With SevenNet-0 (machine-learned potential), we obtain for YHfZr₃AlN₂ (P3m1, no. 156) a ΔH_f of -1.03 eV/atom.

Calculations on titanium(IV) oxide (TiO₂) (P4₂/nmc, no. 137) with WC (remark: doubtful: the cell is unstable against strain in DFT) yield an elastic stiffness coefficient c11 of 299.4 GPa, an elastic stiffness coefficient c12 of 330.9 GPa, an elastic stiffness coefficient c13 of 68.68 GPa, an elastic stiffness coefficient c33 of 193.9 GPa and an elastic stiffness coefficient c44 of -190.5 GPa.